Crystal & System & Theory & Remark & log10 of the forward rate constant (s⁻¹) at 25 °C, starting from the adsorbed reactant & log10 of the forward rate constant (s⁻¹) at 250 °C, starting from the adsorbed reactant & log10 of the forward rate constant (s⁻¹) at 600 °C, starting from the adsorbed reactant \\
\hline
a-SiO2 slab with a trimethylsilyloxy surface density of 2.1/nm² and a surface OH density of 2.1/nm² & etch step (*O)3Si(OSi(CH3)3) + HF(g) + HF(g) → (*O)2SiF(OSi(CH3)3) + *OH + HF(g) (HF breaking the Si-O back bond, with a second HF as the proton's relay), scission of the 1.66 Å bond at the Si with starting Si-O bonds of 1.60, 1.60, 1.66 and 1.66 Å, in-plane cell area 1.45 nm² & transition-state theory on HSE06-D3(BJ)//r2SCAN+rVV10 with a ωB97M-V cluster correction & r2SCAN+rVV10 missed its lab check on barriers; one patch of a glass that a learned potential made; one site of one small amorphous model; the reference surface relaxed to a lower form & -4.5 & 2.1 & 5.6 \\